formula & space group & system & functional & volume [Å³ per atom] \\
\hline
HfCdZnGeO$_6$ & R3, rhombohedral & +1.5% biaxial strain in the (0001) plane & GGA-PBE & 11.6 \\
GeHfO$_3$ & Pm-3m, cubic & - & GGA-PBE & 13.8 \\